Simulation summary

Crystal  Symmetry  Case  Functional  Remark  Result
velikite (Cu2HgSnS4)  -  Pt replacing Cu (Pt_Cu), 1 in 10  r²SCAN  doubtful: the cells may differ in a second way, such as a distortion that only some of them made, so their differences needn't come from the stated change  average bond length at the dopant site (4 nearest neighbors) 2.534 Å
La3Pt3Ge  P-1  -  GGA-PBEsol  doubtful: it relaxed to a cell whose proportions differ from the given one's by over 8%  softest optical mode frequency at q = 0 (negative if unstable) 32.50 cm^-1
tetragonal CsAgCl2(001)  -  9.7 Å film  HSEsol  doubtful: it includes the strain energy of another functional's geometry  specific surface energy 0.09 J m-2
silicon dioxide  #122  Li replacing Si (Li_Si), 6.25% Li  r²SCAN  -  M_tot per cell 3 μ_B; max. atomic spin moment m_s 0.550 μ_B
LaPd2GeSb  Cmme  -  optB88-vdW  -  density of states N(E) averaged over approximately E_F ± 0.4 eV 0.453 states/eV per atom
RbScTe2  #194  -  HSE  -  computed largest spacing between adjacent energy levels near the Fermi level 1.680 eV; computed E_LUMO − E_HOMO 1.680 eV
Zr2PdNiCu2In2  P-4m2  Co substituting for Cu (site 2 of 2), 1 in 8  MACE-MPA-0 (machine-learned potential)  -  ΔE_sub 0.24 eV
YCuO3  #57  Hg replacing Cu (Hg_Cu), 1 in 8  HSE  -  computed largest spacing between adjacent energy levels near the Fermi level 1.617 eV; computed E_LUMO − E_HOMO 1.617 eV; M_tot per cell 1 μ_B; max. atomic spin moment m_s 0.252 μ_B
VPtGa  I4mm  neutral Pt vacancy, 27-atom cell, from the pure elements  PET-MAD-S 1.6 (machine-learned potential)  -  formation enthalpy 2.13 eV
Ni12AlAs3  #123  Co replacing Ni (Co_Ni) (site 3 of 5), 8.33% Co  r²SCAN  -  density of states N(E) averaged over approximately E_F ± 0.4 eV 0.677 states/eV per atom; spin polarization P close to the Fermi level -0.30 %; M_tot per cell 2.224 μ_B; max. atomic spin moment m_s 1.318 μ_B
Ag3Sn(10-10)  #194  10.3 Å film  v2-sregTM  -  WF 4.36 eV
CuAgZnSiS2Te2  #5  -  SevenNet-0 (machine-learned potential)  -  E_f -0.33 eV atom⁻¹
In4AlSb5(100)  #119  6.9 Å film  HISS  -  VBM depth below vacuum 5.18 eV
Sn2Si6C7Ge  Cm  B substituting for C (site 2 of 7), 1 in 14  GGA-PBEsol  -  ΔE_sub -0.09 eV
kesterite-type CZGS  -  Cd replacing Ge (Cd_Ge), 1 in 4  r²SCAN  doubtful: the moment doesn't fit the electron count, so bands are partly filled on this k-mesh  M_tot per cell 0.593 μ_B; max. atomic spin moment m_s 0.043 μ_B
BeHgS2(100)  #31  7.4 Å film  LDA  -  electron affinity 4.40 eV
HfZr2N  #71  -  HSE  doubtful: it includes the strain energy of another functional's geometry  E_f -0.99 eV atom⁻¹
GeSe  R-3m  sheet, 3 layers  WC  -  effective mass of electrons 0.27 m₀
YMnSiN  -  (100)-oriented film, about 7 Å thick (on the ordered crystal's own axes), with Fe for the outermost Mn  HSE  -  computed band gap 0.00 eV
CsNa2CuS2  I4/mmm  (100) surface, 4.9 Å film  HSE  -  VBM depth below vacuum 3.98 eV
WMoCu2Al8  #149  In replacing Al (In_Al) (next to 6 Al, 3 Cu and 3 W), 1 in 24  r2SCAN+SOC  -  density of states N(E) averaged over approximately E_F ± 0.4 eV 0.534 states/eV per atom
Ag2In(001)  #62  13.2 Å film  r²SCAN  -  specific surface energy 0.86 J m-2
PdPbF6  #166  neutral vacancy on the Pb sublattice (V_Pb), 32-atom cell, from the pure elements  MACE-MPA-0 (machine-learned potential)  -  formation enthalpy 6.89 eV
TaVPd10  #12  -  SevenNet-0 (machine-learned potential)  -  volume 15.4 Å^3/atom